Simulation summary

orthorhombic PbSc₂Se₄ (Pnma)
functional: r2SCAN+rVV10
density-of-states mass of the electrons: 1.15 mₑ
density-of-states mass of the holes: 1.12 mₑ
electrons' least distance to the next band, among the states near their edge: 0.00 eV
electron mass in the lightest direction: 0.71 mₑ
electron mass in the heaviest direction: 1.05 mₑ
distance from the electrons' edge to the other spin's: 0.00 eV